Computed values

[r2SCAN+rVV10] rearranged model of amorphous InGaZnO4 with OH termination in which bromine replaces 6.9 OH groups per square nanometer, 1.16 nm² supercell (remark: a rebuilt layer, which a real surface needn't reach; from a provisional projection; one patch of a glass that a learned potential made): mean ICOHP of the intact back bonds to O before the modification (surface Ga bonded to 1 Br of the added atoms) = -5.94 eV, mean ICOHP of the intact back bonds to O after the modification (surface Ga bonded to 1 Br of the added atoms) = -5.81 eV
[ωB97X-D3(BJ)] the product complex of the gas-phase reaction Hf(CH3O)(MeCp)2(CH3) + Si(OH)(NH2)3 → Hf(OSi(NH2)3)(CH3O)(MeCp)(CH3) + MeCpH, singlet; second reactant: a molecular model of a silanol on nitride; surface modeled: silicon nitride; MeCpH: 1-methylcyclopentadiene: entropy at 298 K and 1 bar relative to the separated reactants = -165.6 J/(mol K), total Hirshfeld charge on the first reactant's atoms = 0.19 e
[ωB97M-V//ωB97X-D3(BJ)] dissociative electron ionisation of an isolated MoFCl5 molecule into MoCl5⁺, atomic fluorine and 2 outgoing electrons (remark: not checked against measurements): thermochemical threshold energy at 0 K = 11.97 eV
[CCSD(T)//PBE0-D3(BJ)] gas-phase reaction TiCl3(OMe) → TiCl3 + OMe (remark: not checked against measurements): bond dissociation enthalpy at 298 K = 406.5 kJ/mol
[r2SCAN+rVV10] silver adatom on copper (100): distance to the nearest Cu atom (at its lowest site) = 2.57 Å, height above the clean surface's outermost atom (at its lowest site) = 1.85 Å, Bader charge (at its lowest site) = -0.06 e, magnitude of its Hirshfeld spin moment (at its lowest site) = 0.00 μB
[LAK on r2SCAN geometries] amorphous multicomponent oxide with In, Ga and Zn cations in a mole ratio of 3:1:1, O atom (bonded to 2 In, 1 Ga and 1 Zn; 3.13 Å from the defect) at an O vacancy holding one H (charge +1; as H on metal; the missing O was bonded to 2 In and 1 Zn; nearest metals In at 1.8 Å, Zn at 1.9 Å, In at 2.1 Å, In at 3.3 Å and Zn at 3.4 Å) (remark: such values missed their lab check; a learned potential made the glass; includes a lasting rearrangement of the glass): quadrupole coupling C_Q of ¹⁷O = -2.30 MHz
[DLPNO-CCSD(T)/CBS//B3LYP-D4 plus ωB97M-V/SMD solvation with no outer waters and a literature proton hydration energy] the aqueous equilibrium [MoO2(H2O)4]²⁺ ⇌ [MoO2(OH)(H2O)3]⁺ + H⁺ (remark: the same calculation in ωB97M-V/SMD missed its lab check; the method's mean absolute error on like measurements is 4.4 log units): pKa at 25 °C = -10.3
[r2SCAN+rVV10] FSG dielectric (SiOF) with [F] = 7 at.% (Si36F8O68), reaction Si-O + HCl → Si-Cl + H-O of one molecule with one Si-O bond, at one 1.62 Å bond picked for a low product, with the attacked Si bonded to 1 F and 3 O, and the leaving O to 2 Si at an angle of 135° to the bond, with the molecule beside it, before it reacts (remark: the glass is a bond-switching model): distance from the attacked Si to the leaving O = 1.62 Å, distance from the attacked Si to the molecule's Cl = 4.01 Å, distance from the molecule's Cl to the transferred H = 1.28 Å, distance from the leaving O to the transferred H = 5.79 Å
[r2SCAN] bixbyite indium sesquioxide, C substitutional on O (C_O), charge +4, atom: In with 4 O at 2.06 to 2.18 Å and 1 C at 2.28 Å, 2.3 Å from the defect (remark: metastable, as the same atoms form a lower defect): Bader charge of In (ground state) = 1.81 e, change in the Bader charge of In (from the perfect crystal) = -0.13 e
[CCSD(T)//ωB97X-D3(BJ)] dissociation of RhCl2 into RhCl and Cl in the gas phase (remark: not checked against measurements): bond dissociation energy at 0 K = 3.18 eV
[rev-vdW-DF2] an adlayer of CHC on Si-terminated Mo5Si3(110), 1.01 nm² cell (remark: not checked against measurements): mean formation energy per adsorbate (1.0 per nm², against CH4(g) and H2(g)) = 2.77 eV, mean formation energy per adsorbate (3.0 per nm², against CH4(g) and H2(g)) = 2.93 eV, mean formation energy per adsorbate (4.0 per nm², against CH4(g) and H2(g)) = 3.09 eV
[rev-vdW-DF2] Ti(CH3CH(CH2)CH3)CpCl2 adsorbed on Al-terminated γ-TiAl(110) (remark: this method missed its lab check): formation energy (against Ti(s), CH4(g), HCl(g) and H2(g)) = 3.69 eV
[r2SCAN] monoclinic HfO2 (P21/c) alloyed with Y and Nb at 6.25% and 6.25% of the metal sites, respectively, on a (001) polar-phase template at +2% epitaxial strain, in its own energetically favored orientation, one Hf28Y2Nb2O64 quasirandom configuration (remark: not checked against measurements): mean static permittivity (at fixed strain) = 18.8, static permittivity normal to the film (at fixed strain, with its long axis in the film's plane and its twofold axis in the film's plane) = 21.5, mean optical permittivity = 4.61, lowest principal static permittivity (at fixed strain) = 15.4, middle principal static permittivity (at fixed strain) = 19.1, highest principal static permittivity (at fixed strain) = 21.7
[LAK with a full core hole on r2SCAN geometries] amorphous In-Ga-Zn oxide (In:Ga:Zn = 3:1:2), O atom (of a hydroxyl; neighbours Ga at 1.91 Å (which has 4 O), Zn at 1.92 Å (4 O); H at 0.988 Å; 0.99 Å from the defect) at interstitial H (charge +1; as a hydroxyl; nearest metals Zn at 2.2 Å, Ga at 2.5 Å, Ga at 2.8 Å, Zn at 2.8 Å and In at 3.0 Å) (remark: such values missed their lab check; a learned potential made the glass): shift of the onset of the O K-edge absorption (relative to the same atom without the defect) = 1.04 eV, shift of the centroid of the O K-edge absorption (relative to the same atom without the defect) = 0.77 eV
[DD-PBE0 on HSE06 geometries] elemental silicon, Ca in an interstitial position (Ca_i), charge +1, spin 1/2, about C3v symmetry, nucleus: Si with 4 Si at 2.35 to 2.36 Å, 4.56 Å from the atom with the most spin, mean of 3 alike (remark: probably depends on the cell's size): net spin on the atom (in its Voronoi cell) = 0.006 electrons
[r2SCAN on r2SCAN+rVV10 geometries] (101)-oriented α-cristobalite SiO2 with a single-silanol surface concentration of 4.9 × 10¹⁴ cm⁻², O atom (in CH3Cl2HfO; bonded to C and Hf; accepting an H bond from O) of the adsorbed product of the step O-HfCl3* + MeOH → O-HfCl2(OMe)* + HCl (earlier: HfCl4 binds at O-H and loses Cl as HCl), surface concentration Γ = 0.61 nm⁻² (remark: the product may have lower forms): Bader charge of O (ground state) = -1.20 e, Bader charge of O (with the core hole, counting its charge) = -0.70 e, adsorbate's gain of Bader electrons with the core hole (which overstates the charge transfer) = 0.15
[r2SCAN+rVV10] 4H-SiC(0001), with one H on each top Si atom, reaction Si-H* + HfCl4 → Si-HfCl3* + HCl (ligand exchange on a hydrogen-ended surface), 0.98 nm² supercell (remark: on the hexagonally stacked one of this polytype's two terraces): zero-point correction to the activation barrier (from the adsorbed state) = -0.05 eV, zero-point correction to the transition-state energy (relative to the separated reactants) = -0.04 eV, zero-point correction to the adsorption energy before reaction = 0.01 eV, zero-point correction to the reaction energy (from the separated reactants to the separated products) = -0.07 eV
[RPBE-D3//r2SCAN+rVV10] O adatom on hydroxylated monoclinic ZrO2(-111) with 4.5 bridging OH per nm², at an adsorbate coverage of 0.75 per square nanometre (remark: not checked against measurements; a bond of the surface opens): adsorption energy (negative if bound) = -2.41 eV, adsorption energy (against half a free O2 molecule) = 0.49 eV
[r2SCAN] interstitially incorporated O2 molecule in amorphous indium-zinc oxide (In:Zn molar ratio of 1:3), site beside a cavity, triplet O2 when q = 0, metal-bonded through only one O, O–Zn bond length 2.47 Å (remark: a learned potential made the glass; not checked against measurements, and a related check on crystals missed; one site in one model): transition level below conduction band (0/-1) = 0.18 eV
[ωB97X-D3(BJ)] the gas-phase ligand exchange TiI4 + SiH3N(CH3)2 → Ti(N(CH3)2)I3 + SiH3I: activation entropy at 298 K and 1 bar (from separated reactants, singlet path) = -192.3 J/(mol K), zero-point contribution to the activation enthalpy (from separated reactants, singlet path) = 6.6 kJ/mol
[rev-vdW-DF2] dissociation of adsorbed SiCl3CH3 into SiCl2CH3* and Cl* on Si-terminated NbSi2(10-12) (remark: this method missed its lab check): activation barrier from the adsorbed reactant = 0.53 eV, energy of the transition state relative to the gas-phase reactant = 0.10 eV
[rev-vdW-DF2//r2SCAN+rVV10] OH-covered wurtzite CoO(0001) (5.7 bridging OH/nm²) as a model for the native oxide on Co, reaction O-H* + Ru(tmm)(CO)3 → O-Ru(CO)3(tmm·H)* (Ru(tmm)(CO)3 = tricarbonyl(trimethylenemethane)ruthenium), surface cell area 1.40 nm² (remark: not checked against measurements; this method nearly closes the oxide's gap): reaction energy (from the separated reactants to the adsorbed products) = -0.27 eV
[r2SCAN] amorphous multicomponent oxide with In, Ga and Zn cations in a mole ratio of 4:2:3, Zn atom (bonded to 5 O; 3.50 Å from the defect) at an O vacancy holding one H (charge +1; as H on metal; the missing O was bonded to 1 In, 1 Ga and 1 Zn; nearest metals Ga at 1.9 Å, Zn at 2.3 Å, In at 2.6 Å, Zn at 3.0 Å and In at 3.5 Å) (remark: such values missed their lab check; a learned potential made the glass): quadrupole coupling C_Q of ⁶⁷Zn = -8.6 MHz, field-gradient asymmetry η = 0.61
[r2SCAN] RuSi in Pm-3m, Si vacancy (remark: this method missed its lab check on diffusion in compounds): effective formation energy (stoichiometric crystal at 300 °C) = 0.46 eV
[DLPNO-CCSD(T)/CBS//B3LYP-D4 plus ωB97M-V/SMD solvation] HCl + In(OH)2(OInF(OH)(H2O))(H2O) → InFCl(OH)(H2O) + In(OH)3(H2O) in aqueous solution, purely implicit solvation in pure water, undissociated molecules at 1 M (remark: checked against only a few measurements): Gibbs energy of reaction at 25 °C = -50.2 kJ/mol
[PBEsol + Boltzmann transport] B19 MoRh (remark: the same calculation in r2SCAN missed its lab check; the lattice has imaginary phonons at 295 K in one or more functionals): phonon-limited resistivity at 373 K (along a) = 14.7 μΩ cm, phonon-limited resistivity at 373 K (along b) = 12.4 μΩ cm, phonon-limited resistivity at 373 K (along c) = 14.5 μΩ cm, phonon-limited resistivity at 373 K (averaged over directions) = 13.8 μΩ cm
[RPBE//rev-vdW-DF2] the reaction SiH2I* → SiH2* + I* on Si-terminated hexagonal MoSi2(10-11) (remark: not checked against measurements; the surface itself rearranges): reaction energy (each species adsorbed separately) = -0.51 eV
[PBEsol on r2SCAN+rVV10 geometries] free-standing (100) film of 5 cation layers cut from body-centred tetragonal (P42/mnm) AlN, 5.3 x 5.3 x 3.1 Å reference cell for hkl, uncovered surfaces (remark: not checked against measurements): surface energy (mean of both faces) = 1.69 J/m2, energy relative to the bulk wurtzite (P63mc) phase = 422.2 meV per cation, energy of the crystal that it was cut from relative to the bulk wurtzite (P63mc) phase = 76.8 meV per cation, magnitude of the difference between its faces' vacuum levels = 0.00 eV
[r2SCAN+rVV10] hydroxylated monoclinic HfO2(-111), with 2.3 terminal OH and 2.3 bridging OH per nm², after replacing 3.1 OH per nm² by Cl, reaction OH(surface) + 1/2 Cl2(g) → Cl(surface) + 1/2 O2(g) + 1/2 H2(g), 1.31 nm² cell (remark: not checked against measurements): mean reaction energy (from zero up to this coverage) = 1.11 eV
[DD-PBE0] H_i in a-In-Ga-Zn-O (In:Ga:Zn = 2:1:2), number of atoms: 161, sample index: 2 (remark: a learned potential made the glass; the activation energy is too high, to judge by measurements): long-range migration barrier from the deepest site (charge +1) = 1.55 eV
[PBEsol] C54 titanium disilicide, S substitutional on Si (S_Si) (remark: not checked against measurements): change in formation energy at a hydrostatic volume change of -1.5% = -22 meV, change in formation energy at a hydrostatic volume change of +1.5% = 20 meV, change in formation energy at -2% biaxial strain in the (001) plane = -62 meV, change in formation energy at +2% biaxial strain in the (001) plane = 15 meV, change in formation energy at -1% strain under uniaxial stress along [100] = -11 meV, change in formation energy at +1% strain under uniaxial stress along [100] = 7 meV
[r2SCAN molecular dynamics] gallium monoarsenide in F-43m, no. 216, As PKA, 4-fold coordinated by Ga, 144 atoms in the cell, 0 K, knock-on direction ≈3° from [-1-1-1] and 3° from an outward bond vector, Ga atom 2.5 Å ahead and 0.1 Å off that line, one run with recoil energy 10.9 eV: kinetic energy of the struck atom (at 61.81 fs) = 1.11 eV, kinetic energy of the struck atom (at 89.45 fs) = 0.46 eV, kinetic energy of the struck atom (at 136.28 fs) = 0.03 eV, kinetic energy of the struck atom (at 203.78 fs) = 0.04 eV, kinetic energy of the struck atom (at 301.28 fs) = 0.04 eV, kinetic energy of the struck atom (at 451.28 fs) = 0.50 eV